Calculated properties

HSE06+SOC run on Sr2CdAs2 [Cmc21] finished: 600 K conductivity-to-relaxation-time ratio (undoped) = 2.6e-05 ×10¹⁸ per Ω m s, 900 K conductivity-to-relaxation-time ratio (undoped) = 0.0024 ×10¹⁸ per Ω m s
r2SCAN run on NaSr₃Gd(PO₄)₃F [P-3] finished: u_rms of Na along c at 298 K = 0.101 Å, √⟨u_⊥c²⟩ of Na at 298 K = 0.135 Å, u_rms of Sr along c at 298 K = 0.082 Å, √⟨u_⊥c²⟩ of Sr at 298 K = 0.089 Å, u_rms of Gd along c at 298 K = 0.069 Å, √⟨u_⊥c²⟩ of Gd at 298 K = 0.072 Å
r2SCAN run on SrIrTeO₆ [P-31c] finished: Sr RMS displacement per axis at 0 K = 0.041 Å, Ir RMS displacement per axis at 0 K = 0.027 Å, Te RMS displacement per axis at 0 K = 0.030 Å, O RMS displacement per axis at 0 K = 0.056 Å
r2SCAN run on La₃UO₆Cl₃ [P6₃/m] finished: clamped-ion dielectric permittivity ε(∞) = 4.62, ionic part of the relative permittivity = 16.5, refractive index (RI) = 2.15, optical birefringence = 0.055, normal-incidence reflectance below the band gap = 0.133, electronic dipole polarizability = 29.1 Å³ per formula unit
r2SCAN+U run on MgMnGe2O6 [C2/c], at 600 K finished: frequency ω at which the normalized cumulative κ_L of 100 nm grains reaches 50% = 82 cm⁻¹, frequency ω at which the normalized cumulative κ_L of 100 nm grains reaches 90% = 250 cm⁻¹
r2SCAN+rVV10 run on Bi3SiS6 [Cmc21] (remark: has imaginary modes) finished: largest imaginary phonon frequency = -13 cm⁻¹, largest phonon frequency in the Brillouin zone = 522 cm⁻¹
r2SCAN run on DySCl [P21/c] finished: d_NN(Dy–S) = 2.72 Å, d_NN(Dy–Cl) = 2.79 Å
r2SCAN run on ScNiSn [Pnma] finished: mean Sc on-site force constant = 91 N/m, mean Ni on-site force constant = 103 N/m, mean Sn on-site force constant = 167 N/m
r2SCAN run on PtGaCrO6 [P42nm], at 300 K (remark: metallic, and in good metals electrons carry most of the heat; the lattice part leaves out scattering by electrons, so may be too high) finished: lattice thermal conductivity along the a axis = 20 W m⁻¹ K⁻¹, lattice thermal conductivity κ_l in the b direction = 20 W m⁻¹ K⁻¹, κ_L along c = 25 W m⁻¹ K⁻¹
r2SCAN run on TlAgS [Pnma] finished: vib. free energy (50 K) = 16 meV atom⁻¹, vib. free energy (100 K) = 5 meV atom⁻¹, vib. free energy (200 K) = -32 meV atom⁻¹, vib. free energy (298 K) = -80 meV atom⁻¹, vib. free energy (600 K) = -271 meV atom⁻¹, vib. free energy (1000 K) = -584 meV atom⁻¹
r2SCAN+U run on Ba2La2CoTe2O12 [R-3] finished: Ba RMS displacement per axis at 0 K = 0.038 Å, La RMS displacement per axis at 0 K = 0.033 Å, Co RMS displacement per axis at 0 K = 0.040 Å, Te RMS displacement per axis at 0 K = 0.028 Å, O RMS displacement per axis at 0 K = 0.059 Å
HSE06+SOC run on TlC₃H₂S [P-1], free holes finished: peak thermoelectric power factor per relaxation time at 300 K = 15 ×10¹⁰ W/(m K² s), peak thermoelectric power factor per relaxation time at 600 K = 25 ×10¹⁰ W/(m K² s), peak thermoelectric power factor per relaxation time at 900 K = 28 ×10¹⁰ W/(m K² s)